Computed values

| crystal | case | theory | remark | segregation energy from a substitutional site in bulk Cu (negative if bound) [eV] |
|---|---|---|---|---|
| silver at the Σ27 (115)[11̄0] symmetric tilt boundary in face-centered cubic copper | Cu-site substitution, d = 2.6 Å from the GB plane, GB area per solute 1.00 nm² | DFT (r2SCAN) | this method missed its lab check | -0.07 |